{"compound": "SiO2(101) surface (α-cristobalite) bearing 4.9 OH/nm² as single silanols", "system": "reaction O-HfCl(OH)2* + H2O → O-Hf(OH)3* + HCl (co-reactant's ligand exchange; following O-H* + HfCl4 → O-HfCl3* + HCl and then O-HfCl3* + H2O → O-HfCl2(OH)* + HCl and then O-HfCl2(OH)* + H2O → O-HfCl(OH)2* + HCl; the grafted Hf is bonded to one O and one OH of the surface), surface cell area 1.63 nm²", "method": "r²SCAN+rVV10", "ZPE correction to the adsorption energy of the unreacted adsorbed state [eV]": 0.10, "zero-point correction to ΔE_rxn, from the separated reactants to the separated products [eV]": -0.09}
{"compound": "mono-Cl-terminated Si(100)-(2×1) (one Cl bonded to each dimer atom)", "system": "etch step (*Ge)2(*SiCl)SiCl + Cl(g) → (*Ge)2SiCl2 + *SiCl• (Cl• breaking the Si-Si dimer bond; Ge in place of two of the site's Si neighbours), surface unit cell of 1.18 nm²", "method": "r²SCAN+rVV10", "remark": "without the halogen atom's spin-orbit coupling", "ZPE correction to the adsorption energy before reaction [eV]": 0.01}